{"formula": "ZrTa2W3C6", "sg": "Cm", "xc": "GGA-PBE", "computed energy gap [eV]": 0.00}